Crystal	System	Functional	Remark	ω_harm [1/cm]	Harmonic wavenumber with deuterium substituted for hydrogen [1/cm]
amorphous SiO2 surface carrying 4.1 × 10¹⁴ OH/cm²	band of the torsion of OH bonded to Si (one mode per cell) at the reacting site before the step O-H* + SiMe3(NC4H8) → O-SiMe2(NC4H8)* + CH4, 1.5 nm² cell	r²SCAN+rVV10	such values missed their lab check in r2SCAN+rVV10; one small patch, and a learned potential made the glass; less sure, as it couples to atoms that were held	528	387